Computed values

NaCl-type MgSe was studied in PBEsol+D4, where its mean atomic volume equals 19.8 Å^3/atom.
Sr2In2O2Te3 [C2/m] was studied in HISS, where its mean atomic volume equals 25.9 Å^3/atom.